[r2SCAN+rVV10] Y4Ca3Te8 (space group #12): resistivity–mean free path product along the worst axis = 37.9 ×10⁻¹⁶ Ω m²
[r2SCAN] SnMg8 (space group #139): resistivity–mean free path product along the worst axis = 12.5 ×10⁻¹⁶ Ω m²
[r2SCAN] Zn3Ca5 (space group #123): resistivity–mean free path product along the worst axis = 14.5 ×10⁻¹⁶ Ω m²
[r2SCAN] OsYb2B6 (space group #55): resistivity–mean free path product along the worst axis = 163 ×10⁻¹⁶ Ω m²
[r2SCAN] In5Co2La (space group #71): resistivity–mean free path product along the worst axis = 42.3 ×10⁻¹⁶ Ω m²
[r2SCAN] Cu2Pd2V (space group #12): resistivity–mean free path product along the worst axis = 48.4 ×10⁻¹⁶ Ω m²
[r2SCAN] ordered Sr1.5Ca3.5Ag2 (space group #12): resistivity–mean free path product along the worst axis = 30.1 ×10⁻¹⁶ Ω m²
[r2SCAN] Ga2PdSrSi (space group #44): resistivity–mean free path product along the worst axis = 18.6 ×10⁻¹⁶ Ω m²
[r2SCAN] Sn3Ca2Sr5N2 (space group #65): resistivity–mean free path product along the worst axis = 417 ×10⁻¹⁶ Ω m²
[r2SCAN] Ca2Au3InGe4 (space group P-4m2): resistivity–mean free path product along the worst axis = 39.7 ×10⁻¹⁶ Ω m²
[r2SCAN] Sn2CuPdLa (space group #11): resistivity–mean free path product along the worst axis = 23.4 ×10⁻¹⁶ Ω m²
[r2SCAN] Pd3Co (space group #166): resistivity–mean free path product along the worst axis = 14.1 ×10⁻¹⁶ Ω m², current spin polarisation P = 13 %